Relaxed structures from a DFT study of the gas-phase protolysis WF6 + HBr → WBrF5 + HF

They can include metastable forms and fragments. Learned potentials proposed many of the starting structures.

A free molecule (1 Br, 5 F and 1 W atoms, singlet), relaxed in ωB97X-D3(BJ):
7
pbc="F F F"
W -0.016 0.051 0.005
Br 0.696 -2.239 -0.198
F -0.561 1.809 0.158
F 0.766 0.482 -1.599
F 1.534 0.502 0.88
F -1.593 -0.313 -0.862
F -0.826 -0.293 1.617
